First-principles data

According to DFT-LDA, manganese iron gold carbide (MnFeAuC) (P2/m, No. 10) (remark: doubtful: it includes the strain energy of another functional's geometry) has a formation energy of 0.04 eV/atom.

According to PET-OMat-S (machine-learned potential), the Ag-Au-In compound AgAuIn₂ (P3̄m1, No. 164) has a formation energy of -0.13 eV/atom.

At the LAK level, Ta2VSi6 (C222) (remark: doubtful: it includes the strain energy of another functional's geometry) shows a formation energy of -0.35 eV/atom.

According to SCAN, ordered PbGe₀.₂₅Sn₀.₇₅ (P4̄3m, No. 215) (remark: doubtful: it includes the strain energy of another functional's geometry) has a formation energy of 0.08 eV/atom.

At the PET-OMAD-S (machine-learned potential) level, the Mg-Pt-Cu compound MgPtCu₄ (F4̄3m, No. 216) shows a formation energy of -0.21 eV/atom.

At the HSE06+D3(BJ) level, Hf2TiS2Se4 (P3m1) (remark: doubtful: it includes the strain energy of another functional's geometry) shows a formation energy of -1.54 eV/atom.

At the GGA-PBEsol level, CHf₄N₃ (Amm2, No. 38) shows a formation energy of -1.18 eV/atom.

At the TM level, MgTiF₆ (magnesium fluorotitanate) (Fm3̄m, No. 225) shows a formation energy of -3.54 eV/atom.

According to GGA-PBEsol, lead mercury tin selenide (PbHgSn₂Se₄) (C2/m, No. 12) has a formation energy of -0.37 eV/atom.

According to GGA-PBEsol, Ta6AgPd3 (Amm2) has a formation energy of -0.20 eV/atom.

At the HSE06 hybrid DFT level, Ba4SbAs (Cmcm) shows a formation energy of -0.98 eV/atom.

At the r2SCAN meta-GGA level, ordered Zn₀.₆Hg₀.₄Te (R3m, No. 160) shows a formation energy of -0.40 eV/atom.

According to HSE06 hybrid DFT, HfTi3CN (Amm2) has a formation energy of -1.07 eV/atom.

According to vdW-DF3-opt2, CSiTa₂ (Pmn2₁, No. 31) has a formation energy of -0.39 eV/atom.

According to PET-OMat-S+D3(BJ) (machine-learned potential), BiSbSTe2 (P2/m) has a formation energy of -0.27 eV/atom.

At the GGA-PBEsol level, InGa3Se4Te2 (Cm) shows a formation energy of -0.42 eV/atom.

According to DFT-LDA, GeSc₂SiTe₆ (R3, No. 146) has a formation energy of -0.69 eV/atom.

At the optB88-vdW level, barium strontium tungsten oxide (Ba₂SrWO₆) (Fm3̄m, No. 225) shows a formation energy of -3.17 eV/atom.

According to SCAN, Au₂CdSSeSnTe₂ (Cm, No. 8) (remark: doubtful: it includes the strain energy of another functional's geometry) has a formation energy of -0.20 eV/atom.

According to r2SCAN meta-GGA, CsKGaInCl6 (R3) has a formation energy of -1.64 eV/atom.

According to MACE-MPA-0 (machine-learned potential), IrPd3Cu4 (P4/mmm) has a formation energy of -0.01 eV/atom.

At the BEEF-vdW level, the Ca-Y-Lu-Rh compound Ca₃Y₂LuRh₆ (Cmmm, No. 65) shows a formation energy of -0.68 eV/atom.

At the GGA-PBEsol level, Al₄Ge₃O₁₄Si (R3̄m, No. 166) shows a formation energy of -2.22 eV/atom.

According to PET-OMat-S (machine-learned potential), molybdenum aluminum boride (MoAlB₄) (Immm, No. 71) has a formation energy of -0.21 eV/atom.